DFT results

C4H3F2N in Pbca, at 2 GPa; LDA; electron band mass: 0.58 m_e
HfSn$_3$S$_6$Se$_2$ in No. 156; LDA; electron band mass: 0.47 m_e
SnPtS4 in P2/c; LAK; electron band mass: 0.45 m_e
CaMgO$_4$ in No. 2, P-1 order with 58% unlike pairs; TM (remark: doubtful); electron band mass: 1.73 m_e
CsRbPtCl$_4$Br$_2$ in No. 119; MS-PBEl; electron band mass: 0.68 m_e
Rb$_2$LiNF$_6$ in No. 225; r2SCAN; electron band mass: 1.86 m_e
ZnMoO4 in Cmcm; r2SCAN (remark: doubtful); electron band mass: 3.68 m_e
LuSeCl in No. 59; LMBJ; electron band mass: 1.68 m_e
C$_{22}$H$_{24}$Se$_4$ in No. 2, on the lattice of C22H24S4; r2SCAN+D3(BJ) (remark: doubtful); electron band mass: 6.70 m_e
ordered KTa$_{0.5}$Nb$_{0.5}$O$_3$ in No. 8, +2% uniaxial strain along [001], other dimensions held; r2SCAN+D3(BJ)-ATM; electron band mass: 0.68 m_e
bismuth diselenide in No. 12; LDA (remark: doubtful); electron band mass: 0.18 m_e
HfMo$_2$Se$_8$ in No. 164; HSE06+D3; electron band mass: 0.63 m_e
CH4N2S in P21/c; HSE06+D3; electron band mass: 1.11 m_e
NaGaS2 in I-42d; MN12-SX; electron band mass: 0.29 m_e
lithium trisilicate in No. 57, -1.6% uniaxial strain along [100]; r2SCAN+rVV10; electron band mass: 0.54 m_e
C4H6N4O3Se2 in P-1, -2.4% biaxial strain in the (100) plane; HISS; electron band mass: 3.32 m_e
GeSi5 in C222, +3% biaxial strain in the (001) plane, other dimensions held; PBEsol (remark: doubtful: the gap is so narrow that the bands may be inverted); electron band mass: 0.27 m_e
CaYPTe in No. 160; PBEsol (remark: doubtful: the gap is so narrow that the bands may be inverted); electron band mass: 0.29 m_e
ordered W$_{0.25}$Mo$_{0.75}$S$_{1.5}$Se$_{0.5}$ in No. 44, at 2 GPa; GFN1-xTB (tight binding) (remark: doubtful: it relaxed to a cell whose proportions differ from the given one's by over 8%); electron band mass: 0.85 m_e
InGaAl3P5 in R3m; r2SCAN; electron band mass: 0.36 m_e
ScAg$_2$GaS$_4$ in No. 5, C2 order; PBEsol; electron band mass: 0.32 m_e
IrAsTe in No. 29, -2.25% uniaxial strain along [010]; TASK; electron band mass: 0.81 m_e
Mg$_3$Pb$_3$Se$_5$Te in No. 156; TM; electron band mass: 0.75 m_e
C$_6$H$_2$B$_2$Cl$_2$O$_4$ in No. 2, at 6 GPa; LDA; electron band mass: 1.14 m_e
MgCdSi2As4 in Aem2; TASK (remark: doubtful: the gap is so narrow that the bands may be inverted); electron band mass: 0.17 m_e
Lu2Te3 in R-3m; rev-vdW-DF2; electron band mass: 0.34 m_e
C$_3$H$_{12}$GaN in No. 160, at 8 GPa; r2SCAN+D3(BJ) (remark: doubtful); electron band mass: 1.54 m_e
CaSiSeO6 in P312; r2SCAN; electron band mass: 0.67 m_e
Na4CuCl5 in R3m; vdW-DF-C09; electron band mass: 0.50 m_e
ordered ScTa$_{0.5}$Nb$_{0.5}$O$_4$ in No. 3; SCAN; electron band mass: 2.01 m_e
boron iodide in No. 176, at 2 GPa; LDA; electron band mass: 0.83 m_e
InAl6Sb7 in R3, on the lattice of InGa6Sb7; r2SCAN; electron band mass: 0.30 m_e